crystal & space group & experiment & functional & remark & bulk modulus B [GPa] \\
\hline
CrFe2NSc & P4/mmm & - & PBEsol & doubtful: the cell isn't fully relaxed & 201 \\
As2GaSb & R-3m & - & HSE06 & - & 78 \\
Co2GaLiO4 & I-42m & - & MACE-MPA-0 (machine-learned potential) & not the ground state & 107 \\
CNbRuV & P-6m2 & - & PET-OMAD-S (machine-learned potential) & - & 250 \\
AsCs3Ga3H3Sb2 & R3 & - & PET-MAD-S 1.6 (machine-learned potential) & - & 29 \\
Ag3AuIn2 & Amm2 & - & PBEsol & - & 100 \\
CaCuLaPd & F-43m & - & LDA & - & 71 \\
Ir3Zn & P-6m2 & - & MACE-MPA-0 (machine-learned potential) & - & 293 \\
Ag2ZnSiSe4 & I-4 & - & PBEsol & - & 62 \\
HgNi2Sc3 & P4/mmm & - & HSE06 & - & 100 \\
Mg3STe2 & Imm2 & - & BEEF-vdW & - & 39 \\
Cd5CoLa & P4/mmm & - & PET-OMat-S (machine-learned potential) & - & 52 \\
aluminum diboride (AlB2) & P6/mmm & bulk modulus 170 GPa & PBEsol & - & 189 \\
AlFe2Mn2 & R-3m & - & PBEsol & - & 218 \\
Nb3Se & Pm-3n & - & HSE12s+SOC & - & 181 \\
Au3F5HLi3 & Cm & - & PBEsol & - & 68 \\
Co6Pb2SnZn3 & Immm & - & MACE-MPA-0 (machine-learned potential) & - & 131 \\
CHfSnZr & P-3m1 & - & HSE06 & - & 144 \\
AgF6Te & Fm-3m & - & SevenNet-0 (machine-learned potential) & - & 33 \\
Ag2Al2S3Se & C2 & - & MACE-MPA-0+D3(BJ) (machine-learned potential) & - & 62 \\
MoTaW8 & P-1 & - & PET-MAD-S 1.6 (machine-learned potential) & - & 220 \\
Al3GaO8Zn2 & R-3m & - & PBEsol & - & 198 \\
AgAl5Ti2 & Amm2 & - & PET-OMat-S (machine-learned potential) & - & 109 \\
HgS3SeZn3 & R3m & - & B3LYP & - & 59 \\
HHf3Sn & Pm-3m & - & HSE06 & - & 126 \\
Cd2MgSe5Zn2 & Imm2 & - & PET-OMat-S (machine-learned potential) & - & 48 \\
WSi3C4 & Amm2 & - & PBEsol & - & 216 \\
Hf2O8SiSn & Cmm2 & - & BEEF-vdW & - & 207 \\
SrLa2SnO6 & R-3 & - & SevenNet-l3i5 (machine-learned potential) & - & 90 \\
Ru3SnTi2 & P-3m1 & - & PET-OMat-S (machine-learned potential) & - & 197 \\
BaCdHP & P63mc & - & PBEsol & - & 50 \\
BiBrCa4ClP & P2/m & - & PBEsol & - & 31 \\